electron-impact ion-pair formation of Ru⁺ and H⁻ from gas-phase RuH | PBE0-D3(BJ)//ωB97X-D3(BJ) (remark: not checked against measurements; includes a large, rough spin-orbit shift; an atom's spin-orbit lowering may be too small) | E_th (thermochemical, 0 K) 9.29 eV
amorphous SiO₂ surface with an OH density of 4.1 nm⁻², reaction O-H* + MoOCl4 → O-MoOCl3* + HCl at a full inhibitor layer of (dimethylamino)trimethylsilane (bound by SiMe3(NMe2) + H* → SiC3H9* + C2H7N; 2.8 per nm²), 1.45 nm² supercell | r2SCAN+rVV10 (remark: not checked against measurements; one patch of a glass that a learned potential made; the slab has a lower form) | E_TS − E(separated reactants) 1.74 eV | activation energy from the adsorbed state 2.24 eV | E_TS(inhibited) − E_TS(uninhibited), each at its best site 2.18 eV | ΔE_rxn (separated reactants → adsorbed products) 0.54 eV | reaction energy from the separated reactants to the separated products 0.84 eV
Ti2CN (I41/amd), Ag on C's site, an ordered alloy | optB86b-vdW on r2SCAN geometries (remark: not checked against measurements) | dissolution energy of Ag with bulk Ag and diamond as reference states 6.14 eV
O vacancy in a-InGaZnO₄ (quench rate 3 K/ps), 168-atom cell, configuration 7 | r2SCAN + transition-state theory (remark: a learned potential made the glass; not checked against measurements; the highest saddle's energy is only estimated) | activation energy for defect diffusion (charge +2, 100–400 °C) 1.21 eV | common logarithm of the pre-exponential diffusion constant D₀ in cm² s⁻¹, charge state +2, 100 to 400 °C -3.2
Ge wet-etch step modeled by Ge-Ge cleavage of the GeF₃-GeH₃ cluster with F⁻(aq), 3 additional explicit water molecules, 1 M etchant, associative pathway, not the lowest path found | r2SCAN-D4/SMD//B3LYP-D4 (remark: this method missed its lab check; rough, as a constrained structure stands in for a saddle; ωB97M-V's barriers for Ge and SiGe are far above those from measured etch rates) | ΔG‡ at 25 °C (maximum rise in G from the reactants or any prior minimum) 127.4 kJ mol⁻¹
amorphous In-Ga oxide (In:Ga = 2:1), hydroxyl's O at interstitial H (charge -1; with two electrons trapped on metals) | LAK on r2SCAN geometries (remark: such values missed their lab check; a learned potential made the glass; some sites may ionize in a larger cell; some sites aren't minima in HSE06; some sites include a lasting rearrangement of the glass; most sites are probably less stable than at charge +1) | site-averaged magnitude of C_Q for ¹⁷O (8 sites) 5.17 MHz | smallest absolute ¹⁷O NQCC (C_Q) of 8 oxygen sites 4.08 MHz | maximum magnitude of the ¹⁷O quadrupolar coupling constant C_Q over 8 sites 7.15 MHz | spread (1 s.d.) in the absolute value of the nuclear quadrupole coupling constant C_Q of ¹⁷O among 8 sites 1.25 MHz
gas-phase reaction e + BeF → F⁺ + Be + 2e | CCSD(T)//ωB97X-D3(BJ) (remark: not checked against measurements) | E_th (thermochemical, 0 K) 23.11 eV
O vacancy with added N near the amorphous HfO₂/amorphous In₂O₃ interface, 6.5 Å into the a-In₂O₃ from interface 1 | DFT (r2SCAN) (remark: one site in one model; shallow levels aren't counted; includes a wider rearrangement of the stack) | stable charge state q for any E_F in the a-In₂O₃ gap 4 e
clean Cu(110), recoil ejection of Cu from the surface, kick along the outward normal to the Cu atom, which has 7 Cu-Cu bonds to the surface and is outermost, 0.72 nm² cell at 0 K | PBEsol on r2SCAN geometries (remark: the same calculation in r2SCAN missed its lab check on differences between elements' cohesive energies) | unrelaxed removal energy of neutral Cu (all atoms fixed) 4.43 eV
N(CH₃)₂-covered Mo(111), surface cell area 1.2 nm² | r2SCAN+rVV10//rev-vdW-DF2 | integral formation energy per adsorbate at 5.8 nm⁻² coverage, vs. CH₄(g), NH₃(g) and H₂(g) 1.14 eV
zinc-blende Si₀.₅Ge₀.₅ (F4̄3m, cubic), Cu at an interstitial site, chemically ordered alloy, most stable configuration at every charge state | hybrid DFT (HSE06) (remark: not checked against measurements) | formation energy change ΔE_form at the VBM for defect charge +1 and a -1.5% hydrostatic change in cell volume 64 meV | formation energy change ΔE_form at the VBM for defect charge +1 and a +1.5% hydrostatic change in cell volume -60 meV | change in defect formation energy at -2% biaxial strain in the (001) plane for charge state +1, with the Fermi level at the VBM 206 meV | change in defect formation energy at +2% biaxial strain in the (001) plane for charge state +1, with the Fermi level at the VBM 66 meV | formation energy change ΔE_form at the VBM for defect charge +1 (uniaxial stress ∥ [110], -1% strain) 96 meV | formation energy change ΔE_form at the VBM for defect charge +1 (uniaxial stress ∥ [110], +1% strain) 15 meV
reaction ScCp2* + AlH(CH3)2Cl* → ScHCp2* + Al(CH3)2Cl* on Al/Sc-terminated Al3Sc(111) | harmonic transition-state theory on r2SCAN+rVV10//rev-vdW-DF2 (remark: the same calculation in rev-vdW-DF2 missed its lab check on barriers; the saddle is only one stage's, and another may be higher; DFT didn't follow the whole path) | log10 of the forward reaction rate per site in s⁻¹ at unit coverages and 200 °C 2.1 | log10 of the forward reaction rate per site in s⁻¹ at unit coverages and 300 °C 3.7 | log10 of the forward reaction rate per site in s⁻¹ at unit coverages and 400 °C 4.9 | log₁₀(k_−1/s⁻¹), reverse step, per site with θ = 1 for each reacting adsorbate, T = 300 °C 2.1